SrAl2TiO6 [P4/mmm]
functional: WC
mean electron mass: 0.87 electron masses

ordered Cd₀.₇₅Zn₀.₂₅Se [Pm, monoclinic]
functional: Stillinger-Weber (force field)
bulk modulus: 57 GPa

iridium diphosphide (IrP₂) [P2₁/c, monoclinic]
functional: DFT-PBE
volume: 15.5 Å³ per atom

VTiGe₄ [F222, orthorhombic], -0.8% biaxial strain parallel to (001)
functional: DFT-PBEsol
remark: doubtful
energy relative to the unstrained cell: 1.502 meV/atom

layered RhLiO₂
functional: DFT-PBE
elastic constant C33: 149.8 GPa
elastic constant C44: 30.71 GPa
Poisson's ratio (Hill average): 0.322
longitudinal speed of sound in a polycrystal: 5.439 km/s
transverse speed of sound in a polycrystal: 2.789 km/s
elastic Debye temperature: 435.0 K

AgCu3O2 [Cmce], -1% biaxial strain in the (001) plane
functional: DFT-r2SCAN
calculated smallest direct gap: 0.673 eV

InS, sheet
functional: MS2
electron affinity: 4.25 eV

VSe2, sheet
functional: DFT-PBEsol
work function: 5.02 eV